First-principles data

Calculations on H_i in a-InGaZnO₄ (quench rate 3 K/ps) (structure 5, 168 atoms per cell) with HSE06 (remark: a learned potential made the glass; the activation energy is too high, to judge by measurements) yield a percolation threshold energy for long-range hopping above the most stable site, charge state +1 of 1.15 eV.